DFT results

| Crystal | Case | Functional | Remark | Result |
|---|---|---|---|---|
| amorphous In-Ga-Zn oxide (In:Ga:Zn = 10:1:1) | O atom (bonded to 3 In and 1 Zn at 1.96 to 2.28 Å), defect-free, quenched sample 3 | HSE06 on r²SCAN geometries | such values missed their lab check; a learned potential made the glass | quadrupole coupling C_Q of ¹⁷O 3.84 MHz |
| a-Al2O3 with a surface OH coverage of 7.2 per nm² | reaction O-[C3H9Si]* + Mo(MeCp)(CO)2(NO) → O-Mo(CO)2(NO)* + [C3H9Si]MeCp (Mo(MeCp)(CO)2(NO) = dicarbonyl(methylcyclopentadienyl)(nitrosyl)molybdenum) at a full inhibitor layer of (dimethylamino)trimethylsilane (bound by SiMe3(NMe2) + H* → SiC3H9* + C2H7N; 2.7 per nm²), less one molecule per cell,, 1.11 nm² supercell, gas pressure 10 Pa | transition-state theory on ωB97M-V//r²SCAN+rVV10 | not checked against measurements; one patch of a glass that a learned potential made; the slab has a lower form; with estimated vibrations | log10 of the rate constant of the reaction from the adsorbed state in s⁻¹ (250 °C) -21.5 |